Calculated properties

r2SCAN+rVV10 gives a neutral tellurium vacancy (next to 3 Hf) in trigonal HfPtTe4 [P-3m1, No. 164] (calculated in a cell of 24 atoms) a mean radial displacement of the defect's first coordination shell (positive outward) of 0.418 Å and a largest displacement of a host atom of 0.497 Å. DFT-r2SCAN gives a neutral Ca-on-Rh antisite (site 4 of 4) in Ca3Rh8In [Cm] (36-atom cell) a mean radial displacement of the defect's first coordination shell (positive outward) of 0.077 Å and a largest displacement of a host atom of 0.169 Å. DFT-r2SCAN predicts that neutral arsenic on the aluminum site (site 2 of 2) in monoclinic ordered Ga0.4Al0.6As [C2, No. 5] (calculated in a cell of 40 atoms) has a mean radial displacement of the defect's first coordination shell (positive outward) of 0.147 Å and a largest displacement of a host atom of 0.162 Å. DFT-r2SCAN predicts that a neutral Ti vacancy (site 2 of 2) in Ti3PtSe6 [R-3] (30-atom cell) has a mean radial displacement of the defect's first coordination shell (positive outward) of -0.030 Å and a largest displacement of a host atom of 0.210 Å. DFT-r2SCAN predicts that a neutral platinum vacancy (next to 8 Pt, 2 V and 2 Zr) in tetragonal ZrVPt6 [P4/mmm, No. 123] (calculated in a cell of 32 atoms) has a mean radial displacement of the defect's first coordination shell (positive outward) of -0.047 Å and a largest displacement of a host atom of 0.084 Å. DFT-r2SCAN gives a neutral Sn-on-Se antisite (site 2 of 5) in Pb3Sn3SSe5 [P3m1] (36-atom cell) a mean radial displacement of the defect's first coordination shell (positive outward) of -0.003 Å and a largest displacement of a host atom of 0.070 Å. DFT-r2SCAN gives a neutral molybdenum vacancy (next to 3 Co, 10 Mo and 1 Ti) in monoclinic TiMo6Co [C2/m, No. 12] (calculated in a cell of 24 atoms) a mean radial displacement of the defect's first coordination shell (positive outward) of -0.020 Å and a largest displacement of a host atom of 0.060 Å. DFT-r2SCAN predicts that neutral selenium on the sulfur site in orthorhombic ordered HgS0.25Se0.75 [Pmm2, No. 25] (calculated in a cell of 32 atoms) has a mean radial displacement of the defect's first coordination shell (positive outward) of 0.089 Å and a largest displacement of a host atom of 0.095 Å. DFT-HSE06 gives a neutral Hf-on-Cd antisite (site 3 of 3) in Cd3Ga2HfO8 [Cm] (28-atom cell) a mean radial displacement of the defect's first coordination shell (positive outward) of -0.167 Å and a largest displacement of a host atom of 0.497 Å. DFT-r2SCAN predicts that neutral yttrium on the lanthanum site in rhombohedral LaYAsSb [R3m, No. 160] (calculated in a cell of 28 atoms) has a mean radial displacement of the defect's first coordination shell (positive outward) of -0.070 Å and a largest displacement of a host atom of 0.075 Å. DFT-r2SCAN gives a neutral hafnium vacancy in tetragonal ordered Hf0.5Zr0.5O2 [I41md, No. 109] (calculated in a cell of 48 atoms) (remark: doubtful: the result may have an error that comes from the set-up or the analysis) a mean radial displacement of the defect's first coordination shell (positive outward) of 0.037 Å. DFT-r2SCAN predicts that a neutral indium vacancy (site 2 of 2) in tetragonal Pd12In3Sb [P4/mmm, No. 123] (calculated in a cell of 32 atoms) has a mean radial displacement of the defect's first coordination shell (positive outward) of -0.034 Å and a largest displacement of a host atom of 0.084 Å.